DFT results

Formula & Case & Theory & Remark & ⁷³Ge Fermi contact hyperfine interaction [MHz] & Uniaxial part (A∥ − A$_{iso}$)/2 of the Ge-73 hyperfine tensor [MHz] \\
\hline
germanium & titanium in an interstitial position, at the measured lattice, charge +2, spin 1, about C3v symmetry, nucleus: Ge with 4 Ge at 2.44 to 2.57 Å and 1 Ti at 2.58 Å, 2.58 Å from the atom with the most spin, mean of 3 alike & HSE06 hybrid DFT & the isotropic part lacks core polarization & 7.64 & 0.14 \\